Calculated properties

Q: What does r2SCAN meta-GGA give for RuIrPd (P3m1)?
A: The mean interband ε2 from 800 to 2500 nm is 99.

Q: What does r2SCAN meta-GGA give for Ba2Sr3Al5Sn (P-6m2)?
A: The mean interband ε2 from 800 to 2500 nm is 20.

Task: estimate the r2SCAN meta-GGA result for HfTaMo (Amm2).
Answer: mean interband ε2 from 800 to 2500 nm 50

Q: What does r2SCAN meta-GGA give for NbGa (Cmcm)?
A: The mean interband ε2 from 800 to 2500 nm is 37.